Calculated properties

crystal, space group, method, remark, result
cesium sodium mercury sulfide (CsNaHgS2), I-4m2, WC, -, "elastic stiffness constant C13 12.99 GPa; elastic stiffness constant C33 32.62 GPa; elastic stiffness constant C44 8.60 GPa; Poisson's ratio (Voigt–Reuss–Hill average) 0.271; speed of sound (longitudinal, polycrystalline) 2.808 km s⁻¹; polycrystalline transverse sound velocity 1.574 km s⁻¹"
barium hafnium selenide (Ba2HfSe4), I4/mmm, PBEsol+D3(BJ), -, "elastic stiffness constant C13 27.95 GPa; elastic stiffness constant C33 115.0 GPa; elastic stiffness constant C44 16.35 GPa; Poisson's ratio (Voigt–Reuss–Hill average) 0.299; speed of sound (longitudinal, polycrystalline) 3.873 km s⁻¹; polycrystalline transverse sound velocity 2.074 km s⁻¹"
Ni-Pt-Au compound Ni3PtAu4, R-3m, DFT-PBEsol, -, elastic stiffness constant C13 147.7 GPa; elastic stiffness constant C33 313.9 GPa; elastic stiffness constant C44 58.79 GPa; Γ-point frequency of the computational cell's topmost phonon branch 227.5 cm^-1; maximum local spin moment 0.373 Bohr magnetons; ΔH_mix relative to PtAu (R-3m) and NiAu (R-3m) -3.174 meV atom⁻¹
Ca-Cu-In compound CaCu2In, P4/mmm, GAM, -, "elastic stiffness constant C13 38.44 GPa; elastic stiffness constant C33 64.05 GPa; elastic stiffness constant C44 37.84 GPa; Poisson's ratio (Voigt–Reuss–Hill average) 0.253; speed of sound (longitudinal, polycrystalline) 3.924 km s⁻¹; polycrystalline transverse sound velocity 2.258 km s⁻¹"
scandium indium gallium nitride (Sc3InGaN5), R3m, DFT-PBEsol, -, "elastic stiffness constant C13 102.8 GPa; elastic stiffness constant C33 398.7 GPa; elastic stiffness constant C44 91.81 GPa; Poisson's ratio (Voigt–Reuss–Hill average) 0.273; speed of sound (longitudinal, polycrystalline) 7.806 km s⁻¹; polycrystalline transverse sound velocity 4.360 km s⁻¹"
Ti-Pt-Ag compound TiPtAg, I4mm, HSE12s, -, elastic stiffness constant C13 111.7 GPa; elastic stiffness constant C33 204.9 GPa; elastic stiffness constant C44 82.27 GPa; Poisson's ratio (Voigt–Reuss–Hill average) 0.326
KNaZnTe2, I-4m2, vdW-DF3-opt1, -, "elastic stiffness constant C13 11.59 GPa; elastic stiffness constant C33 40.19 GPa; elastic stiffness constant C44 3.87 GPa; Poisson's ratio (Voigt–Reuss–Hill average) 0.336; speed of sound (longitudinal, polycrystalline) 2.816 km s⁻¹; polycrystalline transverse sound velocity 1.399 km s⁻¹"
Fe-Co-Ni compound Fe3CoNi2, P4/mmm, DFT-r2SCAN, -, "elastic stiffness constant C13 174.6 GPa; elastic stiffness constant C33 266.9 GPa; elastic stiffness constant C44 14.13 GPa; maximum local spin moment 2.946 Bohr magnetons; Poisson's ratio (Voigt–Reuss–Hill average) 0.445; speed of sound (longitudinal, polycrystalline) 5.197 km s⁻¹"
Bi3O4I, P4/mmm, BEEF-vdW, -, "elastic stiffness constant C13 27.96 GPa; elastic stiffness constant C33 69.33 GPa; elastic stiffness constant C44 18.97 GPa; Poisson's ratio (Voigt–Reuss–Hill average) 0.282; speed of sound (longitudinal, polycrystalline) 3.417 km s⁻¹; polycrystalline transverse sound velocity 1.882 km s⁻¹"
ScAgGa, P-6m2, DFT-HSE06, -, "elastic stiffness constant C13 47.56 GPa; elastic stiffness constant C33 125.0 GPa; elastic stiffness constant C44 45.68 GPa; Poisson's ratio (Voigt–Reuss–Hill average) 0.254; speed of sound (longitudinal, polycrystalline) 4.918 km s⁻¹; polycrystalline transverse sound velocity 2.823 km s⁻¹"
CaSb2HfO6, R3, DFT-r2SCAN, doubtful, "elastic stiffness constant C13 37.29 GPa; elastic stiffness constant C33 70.65 GPa; elastic stiffness constant C44 18.31 GPa; Poisson's ratio (Voigt–Reuss–Hill average) 0.333; speed of sound (longitudinal, polycrystalline) 4.253 km s⁻¹; polycrystalline transverse sound velocity 2.127 km s⁻¹"
LuHBr2, P63/mmc, rVV10, -, elastic stiffness constant C13 9.91 GPa; elastic stiffness constant C33 37.70 GPa; elastic stiffness constant C44 7.58 GPa; Poisson's ratio (Voigt–Reuss–Hill average) 0.264